formula  functional  remark  result
the reaction CH3NC(CH2)O* → CH3NC(CH)O* + H* on Ru(10-11)  harmonic transition-state theory on optB88-vdW//rev-vdW-DF2  the same calculation in rev-vdW-DF2 missed its lab check on barriers  log10 of the forward rate constant in s⁻¹ at 200 °C 8.8; log10 of the forward rate constant in s⁻¹ at 300 °C 9.6; log10 of the forward rate constant in s⁻¹ at 400 °C 10.2; 300 °C reverse rate constant per site at unit coverages, log10(k/s⁻¹) 7.3
CH<sub>3</sub>NCH(a) → CH<sub>2</sub>NCH(a) + H(a) on the Si-terminated (111) face of NiSi<sub>2</sub>  harmonic transition-state theory on r2SCAN+rVV10//rev-vdW-DF2  the same calculation in rev-vdW-DF2 missed its lab check on barriers  log10 of the forward rate constant in s⁻¹ at 200 °C 2.0; log10 of the forward rate constant in s⁻¹ at 300 °C 3.8; log10 of the forward rate constant in s⁻¹ at 400 °C 5.1
the reaction AlCl2* → AlCl* + Cl* on Al/Sc-terminated Al3Sc(111)  harmonic transition-state theory on r2SCAN+rVV10//rev-vdW-DF2  the same calculation in rev-vdW-DF2 missed its lab check on barriers  log10 of the forward rate constant in s⁻¹ at 200 °C 10.5; log10 of the forward rate constant in s⁻¹ at 300 °C 10.9; log10 of the forward rate constant in s⁻¹ at 400 °C 11.2; 300 °C reverse rate constant per site at unit coverages, log10(k/s⁻¹) 9.6
the reaction CHC* → C2* + H* on Al-terminated Al3Ti(110)  harmonic transition-state theory on r2SCAN+rVV10//rev-vdW-DF2  the same calculation in rev-vdW-DF2 missed its lab check on barriers  log10 of the forward rate constant in s⁻¹ at 200 °C 1.8; log10 of the forward rate constant in s⁻¹ at 300 °C 3.8; log10 of the forward rate constant in s⁻¹ at 400 °C 5.3; 300 °C reverse rate constant per site at unit coverages, log10(k/s⁻¹) 7.4